{"compound": "OH-terminated amorphous HfO2 (6.7 OH nm⁻²)", "system": "full inhibitor layer of hexanethiol (bound by HexSH + OH* → C6H13S* + H2O), 1.19 nm² supercell, coverage of 4.2 molecules/nm²", "method": "r2SCAN+rVV10", "remark": "one patch of a glass that a learned potential made; the full layer is unfavourable at 200 °C and 100 Pa", "mean d_S-Hf at the adsorbate-surface interface [angstrom]": 2.65, "mean charge of a molecule's largest adsorbed fragment from Bader analysis [e]": -0.59, "supercell dipole moment change from the uninhibited surface, positive when the positive end points to the vacuum [e Å]": -0.28}